DFT results

Within r2SCAN+rVV10, CoCp2 adsorbed on bare θ-TaN(0001), ending in Ta (molecularly adsorbed at 1.12 per nm²) (remark: partly dissociated, with a bond stretched by over 18%; the surface is metastable, as it has a lower form) is found to have a shortest bond from adsorbate Co to surface Ta of 2.50 Å, a shortest bond from adsorbate C to surface Ta of 2.10 Å, a shortest bond from adsorbate H to surface Ta of 2.27 Å, a largest change in Co-C bond length on adsorption of 2.392 Å, a largest change in C-C bond length on adsorption of 0.154 Å and a largest change in C-H bond length on adsorption of 0.037 Å.